DFT results

According to rev-vdW-DF2, the elementary step Al(C2H5)(dmap)(ads) → Al(C2H5)(ads) + dmap(ads) on Ni2Al3(10-11) with Al termination (dmap: 1-dimethylamino-2-propoxide) (remark: DFT didn't follow the whole path) has a breaking Al-O bond distance at the TS of 2.64 Å, an imaginary frequency of the transition state (magnitude, rigid slab) of 128 cm⁻¹ and a zero-point vibrational energy correction to the forward reaction barrier of -0.04 eV.